{"formula": "MgZn3Se4", "sg": "P-43m", "case": "Pt incorporated on the Zn sublattice (PtZn), an ordered alloy", "xc": "DD-RSH-CAM", "remark": "spin-orbit coupling matters here, and is left out; less sure for a partly filled d or f shell", "donor level (0/+) above Ev [eV]": 0.95, "donor ionization energy (0/+) [eV]": 2.42, "acceptor ionization energy (-/0) [eV]": 2.01, "acceptor level (-/0) below Ec [eV]": 1.36, "double acceptor level (2-/-) above Ev [eV]": 2.98, "double acceptor level (2-/-) below Ec [eV]": 0.39}
{"formula": "HfSiO4", "sg": "I4_1/amd", "case": "interstitial Ar atom (Ar_{i})", "xc": "G0W0@r2SCAN + r2SCAN relaxation energies", "remark": "the carriers may be the host's own; a lower state may be missing; the guest may have taken a host atom's site; the host's gap may be too narrow; the carriers probably lie mostly on the host's atoms; not converged with the cell's size; not checked against measurements", "transition level (0/2+) above Ev [eV]": 1.92}
{"formula": "MgZnSe2", "sg": "P-4m2", "case": "interstitial O atom (O_{i}), an ordered alloy", "xc": "r2SCAN+rVV10 with HSE06 band edges", "remark": "a lower state may be missing; the host's gap may be too narrow", "donor level (0/+) above Ev [eV]": 0.26, "donor ionization energy (0/+) [eV]": 2.69, "transition level (2-/0) above Ev [eV]": 1.84, "transition level (2-/0) below Ec [eV]": 1.10}
{"formula": "wurtzite AlN", "sg": "P6_3mc", "case": "W incorporated on the Al sublattice (WAl), net spin 4 μB at charge -1 and 5 μB at charge -2", "xc": "hybrid DFT (HSE06)", "double acceptor level (2-/-) above Ev [eV]": 5.19, "double acceptor level (2-/-) below Ec [eV]": 0.41}
{"formula": "Al4Sb3As", "sg": "P-43m", "case": "interstitial Li, an ordered alloy", "xc": "DD-RSH-CAM + a hydrogenic model with r2SCAN's band mass", "remark": "a lower state may be missing; spin-orbit coupling matters here, and is left out; this method missed its lab check", "donor level (0/+) above Ev [eV]": 1.45, "donor ionization energy (0/+) [eV]": 0.02}
{"formula": "Ge4SeS3", "sg": "P-1", "case": "N incorporated on the Se sublattice (NSe), an ordered alloy", "xc": "r2SCAN+rVV10 with HSE06 band edges + a polaron self-interaction correction", "remark": "may be too deep; this method missed its lab check", "acceptor ionization energy (-/0) [eV]": 0.20, "acceptor level (-/0) below Ec [eV]": 1.42}
{"formula": "HfZrO4", "sg": "P2_1", "case": "interstitial Fe atom (Fe_{i}), an ordered alloy", "xc": "G0W0@r2SCAN + r2SCAN relaxation energies", "remark": "a lower state may be missing; less sure for a partly filled d or f shell; the host's gap may be too narrow; not converged with the cell's size; not checked against measurements", "triple donor level (2+/3+) above Ev [eV]": 2.29, "double acceptor level (2-/-) above Ev [eV]": 5.05}
{"formula": "cubic SrTiO3", "sg": "Pm-3m", "case": "Au incorporated on the Ti sublattice (AuTi)", "xc": "r2SCAN with HSE06 band edges", "remark": "spin-orbit coupling matters here, and is left out; less sure for a partly filled d or f shell; a charge may not be stable; the host's gap is unsure", "donor level (0/+) above Ev [eV]": 1.99, "donor ionization energy (0/+) [eV]": 1.34, "acceptor ionization energy (-/0) [eV]": 2.05, "acceptor level (-/0) below Ec [eV]": 1.28}